DFT results

Within DFT (PBEsol), interstitial N in Mo (space group Im-3m) (in the lowest form on its migration path) (remark: this method missed its lab check) is found to have a lowest principal elastic dipole moment (positive sign: defect expands the lattice) of 6.4 eV, a second-largest principal component of the elastic dipole tensor (positive if the defect expands the lattice) of 6.4 eV and a P1 (elastic dipole principal values ordered P1 ≥ P2 ≥ P3, positive for dilatation of the crystal) of 26.1 eV.